band alignment in G0W0 (on r2SCAN's bands) predicts that tetragonal zinc indium aluminum selenide ZnInAlSe4 (102) (I-4) has an ionization energy (G0W0) of 7.48 eV and an E_vac − E_CBM (G_0W_0) of 4.56 eV.

band alignment in G0W0 (on r2SCAN's bands) predicts that trigonal zinc fluoride ZnF2 (0001) (P-3m1) has an ionization energy (G0W0) of 11.92 eV and a G0W0 electron affinity of the most stable surface of 3.49 eV.

band alignment in G0W0 (on r2SCAN's bands) gives the (001) surface of Tl2Zn3Ga4S12 (I-4) an ionization energy (G0W0) of 6.30 eV and a G0W0 electron affinity of the most stable surface of 3.71 eV.

band alignment in G0W0 (on r2SCAN's bands) gives orthorhombic vanadium molybdenum oxide V2MoO8 (001) (Pmmn) an ionization energy (G0W0) of 9.10 eV and a G0W0 electron affinity of the most stable surface of 6.82 eV.